DFT results

CO4Si [C2221] by PBE (remark: doubtful: it includes the strain energy of another functional's geometry) → enthalpy of formation -1.69 eV atom⁻¹
Al7As2P3Sb2 [P1] by vdW-DF-cx (remark: doubtful: it includes the strain energy of another functional's geometry) → enthalpy of formation -0.42 eV atom⁻¹
HfPtSi2 [Pmn21] by PBEsol (remark: doubtful: it includes the strain energy of another functional's geometry) → enthalpy of formation -0.70 eV atom⁻¹
Bi2S3Sb2Se3 [Pm] by PBE+D3(BJ) → enthalpy of formation -0.37 eV atom⁻¹
GeMgN2 [P3m1] by PBE (remark: doubtful: it includes the strain energy of another functional's geometry) → enthalpy of formation -0.36 eV atom⁻¹
ordered Hf0.5Ti0.5C [Pmmn] by PET-OMAD-S (machine-learned potential) → enthalpy of formation -0.92 eV atom⁻¹
PtSSe3Sn [C2/m] by PBE (remark: doubtful: it includes the strain energy of another functional's geometry) → enthalpy of formation -0.36 eV atom⁻¹
NbSe2 [P63/mmc], 2D slab, 1 layer by LDA → enthalpy of formation -0.83 eV atom⁻¹
B4Co6YZr [P6/mmm] by AM05 (remark: doubtful: it includes the strain energy of another functional's geometry) → enthalpy of formation -0.56 eV atom⁻¹
AlIn3Sb2As2 [Cmm2] by rSCAN (remark: doubtful: it includes the strain energy of another functional's geometry) → enthalpy of formation -0.32 eV atom⁻¹
AgBa2Sb [Fm-3m] by PBE+D3(BJ) → enthalpy of formation -0.80 eV atom⁻¹
alpha-GeSe [Pnma], 2D slab, 1 layer by PET-MAD-S 1.6 (machine-learned potential) (remark: doubtful: it includes the strain energy of another functional's geometry) → enthalpy of formation -0.12 eV atom⁻¹
ZrGeSi2N4O2 [P1] by MACE-MPA-0 (machine-learned potential) → enthalpy of formation -1.42 eV atom⁻¹
Pd2GeSi [P21/m] by PET-OMat-S (machine-learned potential) → enthalpy of formation -0.49 eV atom⁻¹
O8SiTiZr2 [I-4m2] by MACE-MPA-0 (machine-learned potential) → enthalpy of formation -3.27 eV atom⁻¹
PdTe2 [Pa-3] by r²SCAN+D3(BJ)+SOC (remark: doubtful: it includes the strain energy of another functional's geometry) → enthalpy of formation -0.29 eV atom⁻¹ [observed: PdTe2 (P-3m1): formation enthalpy -75.75 kJ/mol (298.15 K, solution calorimetry)]